Bi2SnHg (Fm-3m, #225), (110) slab, 8.1 Å slab by GGA-PBEsol → electron work function 4.04 eV
GaIrSc (Pnma, #62), (100) slab, 12.6 Å slab by HISS → electron work function 3.14 eV
V5MnRu4 (P4/mmm), (110) surface, 8.3 Å film by HSE12s → electron work function 4.80 eV
Sc6GeSe2S3 (C2/m, #12), (010) slab, 16.8 Å slab by r²SCAN → electron work function 2.98 eV
AlCo2YC (Cmcm, #63), (100) slab, 3.8 Å slab by LDA → electron work function 4.01 eV
Ni2CoTe2 (Ibam, #72), (110) slab, 10.3 Å slab by MS-B86bl → electron work function 4.26 eV
Ti5AlPb2 (I4/mcm), (101) surface, 4.6 Å film by r2SCAN+SOC → electron work function 4.01 eV
Nb3Hf2C2N3 (C2/m, #12), (100) slab, 18.4 Å slab by optB88-vdW → electron work function 4.81 eV
SnIn3 (Pm-3m, #221), (111) slab, 8.1 Å slab by HSE06 (remark: doubtful) → electron work function 3.93 eV
Al3Ga3Y2 (R-3m, #166), (10-11) slab, 10.4 Å slab by r2SCAN+rVV10 → electron work function 3.61 eV
Cu3Co3Ta2 (Cm, #8), (010) slab, 9.0 Å slab by HISS → electron work function 4.51 eV
Zr3Mn3Ge2Si, (10-10) film, about 11 Å thick (on the ordered crystal's own axes), with Ga for the outermost Ge by vdW-DF2 → electron work function 3.53 eV
AgPd2V (P4/mmm, #123), (110) slab, 9.8 Å slab by rVV10 → electron work function 4.82 eV
Hf4C3N (P4/mmm, #123), (110) slab, 9.2 Å slab by SOGGA → electron work function 3.45 eV
RuNiBaGe2 (I-4m2, #119), (100) slab, 8.1 Å slab by r²SCAN → electron work function 3.45 eV
Al5PdCo4 (P4/mmm, #123), (101) slab, 5.5 Å slab by BEEF-vdW → electron work function 4.27 eV
MoPt5Cu4 (P4/mmm), (101) surface, 10.9 Å film by r2SCAN+D3(BJ)+SOC → electron work function 4.99 eV
La2H5 (I41/amd, #141), (110) slab, 3.9 Å slab by r²SCAN → electron work function 1.87 eV
Pt2ZrHfLa2 (Ibam, #72), (001) slab, 9.3 Å slab by r²SCAN → electron work function 3.02 eV
AgTa2F12 (P-1, #2), atomically thin sheet, number of layers: 1 by SOGGA → electron work function 8.48 eV
Ag8In (I4/mmm), (001) surface, 8.3 Å film by mBEEF → electron work function 4.30 eV
TaNb2Ge6 (C222), (001) surface, 20.2 Å film by rev-vdW-DF2 → electron work function 4.41 eV
Fe5Si (P-3m1, #164), (10-10) slab, 10.2 Å slab by GGA-PBEsol → electron work function 4.36 eV
Y4CS3 (I4/mmm, #139), (100) slab, 5.4 Å slab by GGA-PBEsol → electron work function 2.68 eV
Y4SnTe4 (C2/m), (010) surface, 6.4 Å film by r²SCAN → electron work function 3.93 eV
PdIrSi2 (P21/m, #11), (110) slab, 8.8 Å slab by r²SCAN → electron work function 4.76 eV
IrMoTaTi, thin (110)-oriented layer, roughly 9 angstroms thick by SG4 → electron work function 4.58 eV
GdP5 (P21/m, #11), (001) slab, 10.4 Å slab by r²SCAN (remark: doubtful: the cell's symmetry or starting geometry may have kept it from a lower structure) → electron work function 3.79 eV
Mn3Ga2Al2, (100) film, about 8 Å thick (on the ordered crystal's own axes), with In for the outermost Al by GGA-PBEsol → electron work function 4.47 eV
IrPtSn4 (P4/mmm), (101) surface, 7.4 Å film by BLYP → electron work function 3.70 eV
Zr4FeAg (P4/mcc), (101) surface, 8.4 Å film by TASK → electron work function 2.98 eV
Y6BS5 (C2/m, #12), (010) slab, 11.6 Å slab by GGA-PBEsol → electron work function 2.65 eV